Within r2SCAN meta-GGA, interstitial hydrogen (H$_\text{i}$) diffusion in zirconium (Zr) [#194] (rate-limiting transition state for 3D diffusion, H adjacent to 3 Zr) is found to have a shortest H-Zr distance of 1.92 Å, a distance of H from the nearest ideal Zr site of 1.80 Å and a length of H's hop of 2.00 Å.